DFT results

At the DFT (r2SCAN) level, RbCsSc2Se4 in #187 (in the unit cell of RbCsSc2S4) shows a mean distance to the nearest neighbour of 2.825 Å and a mean distance from the Se site to its 3 nearest neighbours of 2.671 Å. According to DFT (r2SCAN), Sc2RuPd in #123 (in the unit cell of Sc2RuNi) has a mean distance to the nearest neighbour of 2.729 Å and a mean distance from the Pd site to its 8 nearest neighbours of 2.785 Å. At the DFT (r2SCAN) level, CaFe2Al3 in #123 (under +1.12% shear between [110] and [001]) shows a mean distance to the nearest neighbour of 2.649 Å, a shortest distance from Ca to its first shell of neighbours of 3.107 Å and a longest distance from Ca to its first shell of neighbours of 3.237 Å. At the DFT (r2SCAN) level, Sr2SnPbSi in #6 (in the unit cell of Sr2SnSiGe) shows a mean distance to the nearest neighbour of 2.868 Å and a mean distance from the Pb site to its 2 nearest neighbours of 2.601 Å. According to DFT (r2SCAN), YRh2Sn in #139 (under +3% shear between [110] and [001]) has a mean distance to the nearest neighbour of 2.835 Å, a shortest distance from Sn to its first shell of neighbours of 2.832 Å and a longest distance from Sn to its first shell of neighbours of 3.563 Å. At the hybrid DFT (HSE06) level, K3YV2O8 in #164 (in the unit cell of K3ScV2O8) shows a mean distance to the nearest neighbour of 1.927 Å and a mean distance from the Y site to its 6 nearest neighbours of 2.213 Å. According to DFT (r2SCAN), MgCd3S2Te2 in #6 (in the unit cell of MgZn3S2Te2) has a mean distance to the nearest neighbour of 2.466 Å and a mean distance from the Cd site to its 4 nearest neighbours of 2.561 Å. According to DFT (r2SCAN), BaZn in #123 (in the unit cell of BaMg) has a mean distance to the nearest neighbour of 3.791 Å and a mean distance from the Zn site to its 8 nearest neighbours of 3.791 Å.